| Compound | Space group | Method | Bulk modulus K [GPa] |
|---|---|---|---|
| NaScS2 | P63/mmc | SevenNet-l3i5 (machine-learned potential) | 52 |